{"compound": "gas-phase dissociative ionization e⁻ + Ru(EtCp)2 → Ru(EtCp)⁺ + EtCp + 2 e⁻", "method": "B2GP-PLYP-D3(BJ)//ωB97X-D3(BJ)", "remark": "not checked against measurements", "thermochemical threshold at 0 K [eV]": 11.70}
{"compound": "the gas-phase ion-pair formation e⁻ + MoHCl → MoH⁺ + Cl⁻ + e⁻", "method": "B2GP-PLYP-D3(BJ)//ωB97X-D3(BJ)", "remark": "not checked against measurements", "thermochemical threshold at 0 K [eV]": 7.97}
{"compound": "gas-phase dissociative electron attachment e⁻ + SnMe3I → SnMe2I⁻ + CH3", "method": "r²SCAN-D4//ωB97X-D3(BJ)", "remark": "not checked against measurements", "thermochemical threshold at 0 K [eV]": 0.24}
{"compound": "the gas-phase dissociative ionization e⁻ + AlH2(OSiH3) → AlH2 + SiH3O⁺ (rearranged) + 2 e⁻", "method": "B2GP-PLYP-D3(BJ)//ωB97X-D3(BJ)", "remark": "not checked against measurements", "thermochemical threshold at 0 K [eV]": 11.99}
{"compound": "gas-phase dissociative ionization e⁻ + SnCl2(OMe) → SnCl2⁺ + OCH3 + 2 e⁻", "method": "PBE0-D3(BJ)//ωB97X-D3(BJ)", "remark": "not checked against measurements", "thermochemical threshold at 0 K [eV]": 11.07}
{"compound": "gas-phase ion-pair formation e⁻ + Hacnac → CH3NHC(CH)CH3⁺ (rearranged) + CH3CO⁻ + e⁻", "system": "parent molecule: 4-methylamino-3-penten-2-one", "method": "CCSD(T)//ωB97X-D3(BJ)", "remark": "not checked against measurements", "thermochemical threshold at 0 K [eV]": 8.82}
{"compound": "the gas-phase dissociative electron attachment e⁻ + TaCl2(NMe2) → TaCl(NMe2)⁻ + Cl", "method": "PBE0-D3(BJ)//ωB97X-D3(BJ)", "remark": "not checked against measurements; a ground state's spin is unsure", "thermochemical threshold at 0 K [eV]": 4.22}
{"compound": "the gas-phase dissociative electron attachment e⁻ + SiMe2Br2 → SiMe2Br⁻ + Br", "method": "ωB97M-V//ωB97X-D3(BJ)", "remark": "not checked against measurements", "thermochemical threshold at 0 K [eV]": 2.43}
{"compound": "gas-phase dissociative ionization e⁻ + GeMeI → GeI + CH3⁺ + 2 e⁻", "method": "PBE0-D3(BJ)//ωB97X-D3(BJ)", "remark": "not checked against measurements", "thermochemical threshold at 0 K [eV]": 12.56}
{"compound": "gas-phase dissociative electron attachment e⁻ + Si(nBu)Cl2 → Si(nBu)Cl + Cl⁻", "method": "PBE0-D3(BJ)//ωB97X-D3(BJ)", "remark": "not checked against measurements", "thermochemical threshold at 0 K [eV]": 0.00}
{"compound": "the gas-phase dissociative electron attachment e⁻ + LuCl2 → LuCl⁻ + Cl", "method": "PBE0-D3(BJ)//ωB97X-D3(BJ)", "remark": "not checked against measurements", "thermochemical threshold at 0 K [eV]": 4.11}
{"compound": "RuBr(CO)4 + Br⁺ + 2e⁻ channel in the electron ionization of gas-phase RuBr2(CO)4", "method": "B2GP-PLYP-D3(BJ)//ωB97X-D3(BJ)", "remark": "not checked against measurements", "thermochemical threshold at 0 K [eV]": 14.33}
{"compound": "polar dissociation of an isolated HfClBr3 molecule to HfClBr2⁺ and Br⁻ by electron impact", "method": "ωB97M-V//ωB97X-D3(BJ)", "remark": "not checked against measurements", "thermochemical threshold at 0 K [eV]": 8.87}
{"compound": "CFCCF + F⁺ + 2e⁻ channel in the electron ionization of gas-phase C3F3", "system": "parent molecule: trifluoropropargyl radical", "method": "PBE0-D3(BJ)//ωB97X-D3(BJ)", "remark": "not checked against measurements; a ground state's spin is unsure", "thermochemical threshold at 0 K [eV]": 22.36}
{"compound": "polar dissociation of an isolated TaF2Cl2 molecule to TaFCl2⁺ and F⁻ by electron impact", "method": "ωB97M-V//ωB97X-D3(BJ)", "remark": "not checked against measurements", "thermochemical threshold at 0 K [eV]": 10.31}
{"compound": "gas-phase dissociative ionization e⁻ + InMe2Ph → InMePh⁺ + CH3 + 2 e⁻", "method": "B2GP-PLYP-D3(BJ)//ωB97X-D3(BJ)", "remark": "not checked against measurements", "thermochemical threshold at 0 K [eV]": 8.40}
{"compound": "SiBr + F⁺ + 2e⁻ channel in the electron ionization of gas-phase SiFBr", "method": "CCSD(T)//ωB97X-D3(BJ)", "remark": "not checked against measurements", "thermochemical threshold at 0 K [eV]": 23.58}
{"compound": "gas-phase dissociative electron attachment e⁻ + HMe-amd → CH3NCCH3 + NHMe⁻", "system": "parent molecule: N,N'-dimethylacetamidine", "method": "PBE0-D3(BJ)//ωB97X-D3(BJ)", "remark": "not checked against measurements", "thermochemical threshold at 0 K [eV]": 3.55}
{"compound": "the gas-phase dissociative electron attachment e⁻ + SiMeCl → SiCl + CH3⁻", "method": "r²SCAN-D4//ωB97X-D3(BJ)", "remark": "not checked against measurements", "thermochemical threshold at 0 K [eV]": 3.02}
{"compound": "F atom elimination from gaseous CF3OCF=CF2 upon electron capture to leave the CF2OCFCF2⁻ anion", "system": "parent molecule: perfluoro(methyl vinyl ether)", "method": "ωB97M-V//ωB97X-D3(BJ)", "remark": "not checked against measurements", "thermochemical threshold at 0 K [eV]": 3.25}
{"compound": "electron-attachment-induced cleavage of vapor-phase CoH(CO)2 into neutral Co(CO)2 and the atomic hydrogen anion", "method": "ωB97M-V//ωB97X-D3(BJ)", "remark": "not checked against measurements; the double hybrid and the other functionals disagree", "thermochemical threshold at 0 K [eV]": 1.48}
{"compound": "reaction Sn(SH)3(g) + e⁻ → Sn(SH)2⁻(g) + SH(g)", "method": "CCSD(T)//ωB97X-D3(BJ)", "remark": "not checked against measurements", "thermochemical threshold at 0 K [eV]": 0.03}
{"compound": "gas-phase DI channel e⁻ + RuCl2 → 2e⁻ + RuCl⁺ + Cl", "method": "CCSD(T)//ωB97X-D3(BJ)", "remark": "not checked against measurements", "thermochemical threshold at 0 K [eV]": 12.17}
{"compound": "the gas-phase dissociative electron attachment e⁻ + NbH4 → NbH3⁻ + H", "method": "r²SCAN-D4//ωB97X-D3(BJ)", "remark": "not checked against measurements", "thermochemical threshold at 0 K [eV]": 1.25}
{"compound": "the gas-phase dissociative ionization e⁻ + BCl2(PH3) → BCl(PH3) + Cl⁺ + 2 e⁻", "method": "CCSD(T)//ωB97X-D3(BJ)", "remark": "not checked against measurements; a ground state's spin is unsure; a ligand is only loosely held, with no true bond", "thermochemical threshold at 0 K [eV]": 16.99}
{"compound": "gas-phase ion-pair formation e⁻ + Ir(hfac)(C2H4) → Ir(C2H4)⁺ + hfac⁻ + e⁻", "system": "hfac: hexafluoroacetylacetonato", "method": "ωB97M-V//ωB97X-D3(BJ)", "remark": "not checked against measurements", "thermochemical threshold at 0 K [eV]": 7.36}
{"compound": "gas-phase dissociative ionization e⁻ + BEt3 → BEt2 + C2H5⁺ + 2 e⁻", "method": "r²SCAN-D4//ωB97X-D3(BJ)", "remark": "not checked against measurements", "thermochemical threshold at 0 K [eV]": 12.17}
{"compound": "the gas-phase dissociative ionization e⁻ + MoCl2(NMe2) → MoCl(NMe2) + Cl⁺ + 2 e⁻", "method": "PBE0-D3(BJ)//ωB97X-D3(BJ)", "remark": "not checked against measurements", "thermochemical threshold at 0 K [eV]": 17.27}
{"compound": "gas-phase ion-pair formation e⁻ + MoMeF2 → MoMeF⁺ + F⁻ + e⁻", "method": "r²SCAN-D4//ωB97X-D3(BJ)", "remark": "not checked against measurements", "thermochemical threshold at 0 K [eV]": 10.31}
{"compound": "gas-phase dissociative electron attachment e⁻ + GaH2(SMe) → GaH2 + SMe⁻", "method": "PBE0-D3(BJ)//ωB97X-D3(BJ)", "remark": "not checked against measurements", "thermochemical threshold at 0 K [eV]": 1.79}
{"compound": "dissociative electron capture by TiH3(SH) in the gas phase giving TiH3 + SH⁻", "method": "r²SCAN-D4//ωB97X-D3(BJ)", "remark": "not checked against measurements", "thermochemical threshold at 0 K [eV]": 1.24}
{"compound": "gas-phase dissociative ionization e⁻ + Ru(EtCp)(CO) → Ru(CO) + EtCp⁺ + 2 e⁻", "method": "ωB97M-V//ωB97X-D3(BJ)", "remark": "not checked against measurements; a ground state's spin is unsure", "thermochemical threshold at 0 K [eV]": 11.51}